First-principles data

## Pd3Ag2Sb2 (R-3m)
DFT (r2SCAN) results
density of states at the Fermi level with spin-orbit coupling: 0.21 per eV per atom

## tetragonal Tc2Ra3O7 (I4/mmm)
DFT (r2SCAN) results
ΔH_f: -2.4 eV per atom

## tetragonal VTi4N4 (I4/m)
DFT (r2SCAN) results
log-log slope of magnetic moment versus volume: 3.62
hydrostatic bulk modulus: 228 GPa

## hexagonal CrVP (P-62m)
DFT (r2SCAN) results
V 3d partial density of states at the Fermi level per eV per V atom: 1.19
Cr 3d partial density of states at the Fermi level per eV per Cr atom: 0.79
P 3p partial density of states at the Fermi level per eV per P atom: 0.092

## (NH4)2ReCl6 (Fm-3m)
r2SCAN+rVV10 results
maximum spin moment within an atomic sphere: 1.81 Bohr magnetons

## cubic PdCu3K4F12 (Im-3m)
DFT (r2SCAN) results
ΔH_f: -2.3 eV per atom

## rhombohedral BiSm3K4S8 (R-3m)
r2SCAN+rVV10 shifted to the HSE06 gap results
remark: 4f levels left out
photon energy hν at the 1 per micron onset of direct absorption: 3.54 eV
calculated excess of the optical onset over the energy gap: 0.41 eV
photon energy hν at the 10 per micron onset of direct absorption: 3.99 eV
optical absorption coefficient for vertical transitions at a wavelength of 589 nm: 0.00 per μm
ideal solar cell efficiency for a 0.5 μm thick absorber with direct absorption only: 1.0 %

## hexagonal Ba5As3H (P63/mcm)
r2SCAN+rVV10 shifted to the HSE06 gap results
zero-frequency electronic refractive index: 2.95
ε_inf: 8.70
refractive index n (λ = 589 nm): 3.70
optical anisotropy Δn in the long-wavelength limit: 0.054
birefringence (λ = 589 nm): 0.393
photon energy hν at the 1 per micron onset of direct absorption: 1.42 eV

## triclinic GeB2O5 (P1)
r2SCAN+rVV10 results
m_h* (7° from b): 2.0 m₀
hole effective mass at 22° from [1−11]: 8.0 m₀
hole eff. mass (21° from ab-plane normal): 26 m₀

## hexagonal TiAlLa3S7 (P63)
DFT (r2SCAN) results
sulfur 3p occupation number per atom: 4.7
occupied S 3p band center relative to the valence band maximum: -3.75 eV

## tetragonal NiMg3 (P42/mnm)
DFT (r2SCAN) results
average QTAIM charge of Mg: 1.31 e
average QTAIM charge of Ni: -3.93 e

## orthorhombic SnBa3O4 (Pmn21)
DFT (r2SCAN) results
energy offset between the first and second valence bands: 0.00 eV

## rhombohedral Np3Tl2KO12 (R-3m)
DFT (r2SCAN) results
energy above the convex hull: 71 meV per atom
cohesive energy: 5.25 eV per atom
ρ: 7.16 g/cm³
ΔH_f (incl. SOC): -2.378 eV per atom

## Tl2Au4S3 (Pmmn)
r2SCAN shifted to the HSE06 gap results
refractive index along the a axis at 589 nm: 3.97
b-axis refractive index at 589 nm: 3.56
refractive index n_c at 589 nm: 3.80

## CaNiGe2 (Immm)
DFT (r2SCAN) results
EFG V_zz (Ni): -4.34 ×10²¹ V/m²
Ni-site field-gradient asymmetry parameter: 0.07
magnitude of the Ni quadrupole coupling constant: 17.0 MHz
frequency of the uppermost Ni NQR line: 8.51 MHz

## monoclinic LiPH2Se2 (C2/m)
r2SCAN+rVV10 shifted to the HSE06 gap results
zero-frequency electronic refractive index: 2.14
ε_inf: 4.56
refractive index n (λ = 589 nm): 2.23
optical anisotropy Δn in the long-wavelength limit: 0.380
birefringence (λ = 589 nm): 0.435
photon energy hν at the 1 per micron onset of direct absorption: 3.19 eV